Simulation summary

With DFT-LDA, we obtain for tetragonal CsRbK$_2$OI$_2$ (No. 107) a V/N of 35.2 Å3/atom.
Calculations on Ir2PdLi3 (Cmmm) with GGA-PBEsol yield a V/N of 12.3 Å3/atom.
With r2SCAN meta-GGA, we obtain for tetragonal Al$_3$As$_2$Sb (No. 119) a lattice parameter a of 4.136 Å, a unit-cell parameter c of 17.51 Å, a crystallographic density D$_x$ of 3.908 g cm⁻³, a mean nearest-neighbour (NN) spacing of 2.509 Å, a minimum first-shell distance around Sb of 2.626 Å and a maximum distance from Sb to its first-shell neighbors of 2.626 Å.
Calculations on orthorhombic Sr$_2$Zn$_2$Al (No. 71) with HSE06 hybrid DFT yield a density of states within about 0.2 eV of the Fermi energy of 0.527 states/eV per atom, a polycrystalline shear modulus in the Voigt-Reuss-Hill approximation of 16.97 GPa, an E$_{Hill}$ of 42.69 GPa, a polycrystalline Poisson's ratio ν (Hill average) of 0.258, a polycrystalline longitudinal sound velocity of 3.581 km s⁻¹ and a speed of sound (shear waves, polycrystal) of 2.045 km s⁻¹.
Calculations on rhombohedral MgHfO$_3$ (magnesium hafnate) (No. 155) with GGA-PBEsol yield a calculated band-gap energy of 3.98 eV.
With r2SCAN meta-GGA, we obtain for tetragonal ordered Ga$_{0.5}$Al$_{0.5}$N (No. 123) (+2% biaxial strain in the (100) plane, other dimensions held) a strain energy of 14.21 meV atom⁻¹ and a mean in-plane stress (negative in compression) of 12.47 GPa.
With PET-OMat-S (machine-learned potential), we obtain for orthorhombic Pb$_2$SnSTe$_2$ (No. 44) a V/N of 31.9 Å3/atom.
Calculations on trigonal Ca$_2$MgTe$_3$ (No. 164) with SCAN yield a directionally averaged hole effective mass (harmonic mean) of 0.372 m0.
With GGA-PBEsol, we obtain for monoclinic Sn$_2$ZnO$_3$ (No. 11) a directionally averaged hole effective mass (harmonic mean) of 1.324 m0.
Calculations on tetragonal BaRhAl$_4$Si$_2$ (No. 123) with PET-OMat-S (machine-learned potential) yield a lowest zone-centre optic mode frequency (negative when imaginary) of 70.63 1/cm.
With MACE-MPA-0 (machine-learned potential), we obtain for tetragonal Zr$_5$Hg (No. 123) a lowest zone-centre optic mode frequency (negative when imaginary) of 52.93 1/cm.
Calculations on cubic barium zirconate (No. 221) (+1.5% shear strain between [110] and [001]) with GGA-PBEsol yield an ε(0) of 75.7. When unstrained BaZrO3 (cubic perovskite, Pm-3m) is measured, the static permittivity is 43.